Simulation summary

Formula	Symmetry	Case	Method	Remark	Result	experimental value
Mn₄Te₃Se	R-3m	+1.5% uniaxial strain along [0001]	PBEsol	-	volume per atom 21.8 Å³/atom	-
WS3	Pm-3m	-	PBE	-	volume per atom 25.7 Å³/atom	-
rhombohedral barium titanate	R3m	-4.5% uniaxial strain along [0001]	PBEsol	-	E(ε) − E(0) 22.30 meV atom⁻¹; uniaxial stress (tension positive) -12.89 GPa	-
PbPdS₂	Imma	-	r2SCAN	-	heat of formation -0.51 eV/atom	-
Cd₅S₂Se₂Te	I4mm	-	PET-MAD-S 1.6 (machine-learned potential)	-	bulk modulus B_0 57 GPa	-
K₆ZnS₄	P6₃mc	+1.5% uniaxial strain along [11-20]	PBE	doubtful	reciprocal of the direction-averaged inverse hole effective mass 1.342 m_0	-
In2AsSb	P-4m2	-	PBE+D3	-	heat of formation -0.17 eV/atom	-
SnC₂O₆	C2	+0.75% shear strain between [001] and [010]	CHGNet 0.3.0 (machine-learned potential)	-	E(ε) − E(0) 0.068 meV atom⁻¹; σ_shear 0.245 GPa	-
In4P3As	R-3m	-	GFN1-xTB (tight binding)	-	Voigt–Reuss–Hill shear modulus 46.17 GPa; VRH Young's modulus 119.6 GPa; elastic stiffness c11 159.7 GPa; elastic stiffness c12 48.88 GPa; elastic stiffness c13 83.54 GPa; elastic stiffness c33 124.0 GPa	-
InAl₂N₃	P3m1	-1% uniaxial strain along [1-100]	PBEsol	-	cell length a 3.222 Å; cell parameter along the c axis 15.92 Å; mass per unit volume 4.860 g cm⁻³; average distance from each atom to its closest neighbor 1.937 Å; minimum first-shell distance around Al 1.873 Å; maximum first-shell Al–neighbour separation r_max 1.953 Å	-
trigonal tellurium	P3₂21	-	PBE	-	Voigt–Reuss–Hill shear modulus 14.80 GPa; VRH Young's modulus 35.90 GPa; elastic stiffness c11 28.91 GPa; elastic stiffness c12 6.88 GPa; elastic stiffness c13 19.92 GPa	shear modulus 16.7 GPa (polycrystal, 298 K), Young's modulus 41.2 GPa (291 K), C11 34.4 GPa (trigonal, single crystal, 298 K), C12 8.6 GPa (trigonal, single crystal), C13 25 GPa (trigonal, adiabatic)
Na2YAuCl6	Fm-3m	-	HSE06	-	calculated smallest valence-to-conduction band gap at the same k-point 3.718 eV	-
thallium gallium diselenide (TlGaSe₂)	I222	+1% uniaxial strain along [010]	PBE	-	reciprocal of the direction-averaged inverse hole effective mass 0.540 m_0; E(ε) − E(0) 0.205 meV atom⁻¹; uniaxial stress (tension positive) 0.267 GPa	-
HfTi₂SiO₈	Pm	+3% uniaxial strain along [010], other dimensions held	PBEsol	-	reciprocal of the direction-averaged inverse hole effective mass 1.769 m_0; E(ε) − E(0) 12.65 meV atom⁻¹; uniaxial stress (tension positive) 13.19 GPa	-
GdW2BSi	Cmcm	-	PBE+U	-	heat of formation -0.24 eV/atom	-
Zn₂HfSnO₆	P2₁/c	-1.5% biaxial strain in the (010) plane	PBEsol	-	cell length a 5.227 Å; unit-cell edge length b 5.418 Å; cell parameter along the c axis 9.292 Å; mass per unit volume 7.978 g cm⁻³; average distance from each atom to its closest neighbor 2.015 Å; minimum first-shell distance around Sn 2.041 Å	-